gaseous MoMe2 (name: dimethylmolybdenum) was studied in G0W0@ωB97X-D3(BJ)//ωB97X-D3(BJ) (remark: not checked against measurements), where its ionization energy of occupied level 1, counted from the highest, degenerate levels grouped equals 7.6 eV, its ionization energy of occupied level 2, counted from the highest, degenerate levels grouped equals 7.9 eV, its ionization energy of occupied level 3, counted from the highest, degenerate levels grouped equals 8.2 eV, its ionization energy of occupied level 4, counted from the highest, degenerate levels grouped equals 9.5 eV, its ionization energy of occupied level 5, counted from the highest, degenerate levels grouped equals 9.8 eV and its ionization energy of occupied level 6, counted from the highest, degenerate levels grouped equals 9.9 eV.
gaseous RuF2(NH2) (name: amidodifluororuthenium) was studied in G0W0@ωB97X-D3(BJ)//ωB97X-D3(BJ) (remark: not checked against measurements; a ground state's spin is unsure), where its ionization energy of occupied level 1, counted from the highest, degenerate levels grouped equals 9.1 eV, its ionization energy of occupied level 2, counted from the highest, degenerate levels grouped equals 9.5 eV, its ionization energy of occupied level 3, counted from the highest, degenerate levels grouped equals 9.8 eV, its ionization energy of occupied level 4, counted from the highest, degenerate levels grouped equals 9.9 eV, its ionization energy of occupied level 5, counted from the highest, degenerate levels grouped equals 10.2 eV and its ionization energy of occupied level 6, counted from the highest, degenerate levels grouped equals 11.7 eV.
Within G0W0@ωB97X-D3(BJ)//ωB97X-D3(BJ), gaseous SiH3(NH2) (name: aminosilane) is found to have an ionization energy of occupied level 1, counted from the highest, degenerate levels grouped of 10.2 eV, an ionization energy of occupied level 2, counted from the highest, degenerate levels grouped of 12.6 eV, an ionization energy of occupied level 3, counted from the highest, degenerate levels grouped of 12.8 eV, an ionization energy of occupied level 4, counted from the highest, degenerate levels grouped of 14.3 eV, an ionization energy of occupied level 5, counted from the highest, degenerate levels grouped of 17.1 eV and an ionization energy of occupied level 6, counted from the highest, degenerate levels grouped of 18.4 eV.
Within G0W0@ωB97X-D3(BJ)//ωB97X-D3(BJ), gaseous WCl5(NHMe2) (name: pentachloro(dimethylamine)tungsten) (remark: not checked against measurements) is found to have an ionization energy of occupied level 1, counted from the highest, degenerate levels grouped of 8.3 eV, an ionization energy of occupied level 2, counted from the highest, degenerate levels grouped of 10.6 eV, an ionization energy of occupied level 3, counted from the highest, degenerate levels grouped of 11.0 eV, an ionization energy of occupied level 4, counted from the highest, degenerate levels grouped of 11.3 eV, an ionization energy of occupied level 5, counted from the highest, degenerate levels grouped of 11.4 eV and an ionization energy of occupied level 6, counted from the highest, degenerate levels grouped of 11.5 eV.
Within G0W0@ωB97X-D3(BJ)//ωB97X-D3(BJ), gaseous Mg(vinyl)Cl (name: chloro(vinyl)magnesium) is found to have an ionization energy of occupied level 1, counted from the highest, degenerate levels grouped of 10.2 eV.
Within G0W0@ωB97X-D3(BJ)//ωB97X-D3(BJ), gaseous AlCl(SH) (name: chloro(sulfanyl)aluminium) (remark: not checked against measurements) is found to have an ionization energy of occupied level 1, counted from the highest, degenerate levels grouped of 8.7 eV, an ionization energy of occupied level 2, counted from the highest, degenerate levels grouped of 10.4 eV, an ionization energy of occupied level 3, counted from the highest, degenerate levels grouped of 11.8 eV, an ionization energy of occupied level 4, counted from the highest, degenerate levels grouped of 12.2 eV, an ionization energy of occupied level 5, counted from the highest, degenerate levels grouped of 12.4 eV and an ionization energy of occupied level 6, counted from the highest, degenerate levels grouped of 13.8 eV.